RPBE//r2SCAN+rVV10 predicts that the reaction Ge2H6(g) → GeH3* + GeH3* (dissociative adsorption) at the two atoms of one dimer (bare Si and bare Si) on otherwise H-covered Si(001)-2×1, with one C atom in the nearest like top site that isn't bonded to the site (2.36 nm² cell) (remark: r2SCAN+rVV10 missed its lab check on barriers; a lower path may exist; other bonds change too; the product isn't quite the equation's) has an Ea,rev of 1.24 eV.
LAK on r2SCAN geometries predicts that an O atom (neighbours Zn at 1.96 Å (which has 4 O), In at 2.07 Å (4 O), In at 2.12 Å (6 O), Zn at 2.49 Å (4 O); 2.58 Å from the defect) at interstitial H (charge -1; as H on metal; nearest metals Zn at 1.7 Å, Zn at 1.8 Å, In at 2.1 Å, Zn at 3.1 Å and Zn at 3.7 Å) in a-In-Zn-O (cation ratio In:Zn = 1:2) (remark: such values missed their lab check; a learned potential made the glass; usually not the lowest form at this charge) has a ¹⁷O quadrupole coupling constant (C_Q) of 4.54 MHz and a ηQ of 0.18.